First-principles data

Crystal  Space group  Method  Result
Ag6(AsF6)F6  R-3  r2SCAN meta-GGA  field gradient Vzz (Ag) -6.10 ×10²¹ V/m²; field gradient's asymmetry (Ag) 0.66; field gradient Vzz (As) 0.11 ×10²¹ V/m²; field gradient's asymmetry (As) 0.00; quadrupole coupling size (As) 0.801 MHz; highest NQR line (As) 0.400 MHz
V₆MoRh₅  P2/m  r2SCAN meta-GGA  field gradient Vzz (Mo) -2.74 ×10²¹ V/m²; field gradient's asymmetry (Mo) 0.95; quadrupole coupling size (Mo) 1.46 MHz; highest NQR line (Mo) 0.388 MHz
SrNiCu  P-6m2  r2SCAN meta-GGA  field gradient Vzz (Sr) -5.45 ×10²¹ V/m²; field gradient's asymmetry (Sr) 0.00; quadrupole coupling size (Sr) 40.2 MHz; highest NQR line (Sr) 6.70 MHz; field gradient Vzz (Ni) 0.49 ×10²¹ V/m²; field gradient's asymmetry (Ni) 0.00
La₅Te₅S  C2/m  r2SCAN+rVV10  field gradient Vzz (S) 1.97 ×10²¹ V/m²; field gradient's asymmetry (S) 0.12; quadrupole coupling size (S) 3.31 MHz; highest NQR line (S) 1.66 MHz
La₅AsTe₅  C2/m  r2SCAN+rVV10  field gradient Vzz (As) 3.66 ×10²¹ V/m²; field gradient's asymmetry (As) 0.09; quadrupole coupling size (As) 27.5 MHz; highest NQR line (As) 13.8 MHz
Cs8Sb2Te  Immm  r2SCAN+rVV10  field gradient Vzz (Sb) -5.39 ×10²¹ V/m²; field gradient's asymmetry (Sb) 0.04; quadrupole coupling size (Sb) 70.8 MHz; highest NQR line (Sb) 21.2 MHz; field gradient Vzz (Te) 8.40 ×10²¹ V/m²; field gradient's asymmetry (Te) 0.04
SrCe₂Se₄  I4̄2d  r2SCAN+rVV10  field gradient Vzz (Sr) 2.49 ×10²¹ V/m²; field gradient's asymmetry (Sr) 0.00; quadrupole coupling size (Sr) 18.4 MHz; highest NQR line (Sr) 3.06 MHz; field gradient Vzz (Se) -2.92 ×10²¹ V/m²; field gradient's asymmetry (Se) 0.95
TiVW₆  P4/mmm  r2SCAN meta-GGA  field gradient Vzz (V) -0.38 ×10²¹ V/m²; field gradient's asymmetry (V) 0.00; quadrupole coupling size (V) 0.473 MHz; highest NQR line (V) 0.101 MHz